{"formula": "triclinic Ba8ScCr7F40", "sg": "P1", "xc": "r2SCAN+U", "atomic volume [Å^3/atom]": 14.1}
{"formula": "monoclinic V2O(AsO4)", "sg": "C2/m", "xc": "r²SCAN", "atomic volume [Å^3/atom]": 12.0}